binary-encounter-Bethe (BEB) theory on Hartree-Fock orbitals with an ωB97M-V threshold gives gaseous SnCl3I (name: trichloroiodotin) (remark: not checked against measurements) an electron collisional ionisation rate coefficient in a Maxwellian plasma with kT_e = 2 eV of 4e-16 m³/s, an electron collisional ionisation rate coefficient in a Maxwellian plasma with kT_e = 3 eV of 3.6e-15 m³/s, an electron collisional ionisation rate coefficient in a Maxwellian plasma with kT_e = 5 eV of 2.4e-14 m³/s and an electron collisional ionisation rate coefficient in a Maxwellian plasma with kT_e = 10 eV of 1.3e-13 m³/s.